Computed values

Task: estimate the PBEsol result for a two-dimensional (2D) nanosheet of W<sub>2</sub>MoS<sub>3</sub>Se<sub>3</sub> (biaxial in-plane strain ε = +1%) (remark: doubtful).
Answer: valence band maximum below the vacuum level 5.43 eV